Calculated properties

## FePtPd3Ni3 [P-4m2]
SevenNet-0 (machine-learned potential) results
volume per atom: 13 Å^3/atom